First-principles data

Ra₂CdB₆O₁₂ [R3̄] | HSE06 | calculated E_g^dir: 6.45 eV | calculated band-gap energy (incl. SOC): 6.02 eV | calculated direct gap E_g,dir with spin-orbit coupling included: 6.39 eV
Ba10TiRu4O20 [Fmm2] | r2SCAN | O 2p PDOS per atom integrated over occupied states: 5.1 | oxygen 2p band centre (filled states only, Fermi level at zero): -3.48 eV
Zr₂Ir₂Au [P4/mbm] | r2SCAN | σ_abs/V for a small spherical nanoparticle in water at λ = 400–700 nm: 13 μm²/μm³ | σ_abs/V for a small spherical nanoparticle in water at λ = 700–1350 nm: 5.8 μm²/μm³
HfCoB₄ [Pbam] | r2SCAN | spectral reflectance R(λ) at 450 nm: 39 % | spectral reflectance R(λ) at 550 nm: 43 % | spectral reflectance R(λ) at 633 nm: 48 % | spectral reflectance R(λ) at 650 nm: 50 %
CuNbO₃ [P2₁/c] | r2SCAN | effective hole mass parallel to b: 1.8 m_e | effective mass of holes at 31° to the a-axis: 3.6 m_e | m_h at 31° to the (001) plane normal: 9.6 m_e
Y₄Mg₃Al [R3̄m] | r2SCAN | heat of formation: -0.21 eV atom⁻¹
TiGe [Cmcm] | r2SCAN | heat of formation: -0.62 eV atom⁻¹
TlPu2Cl6 [C2/m] | r2SCAN+U | net magnetization: 1.22 μB/atom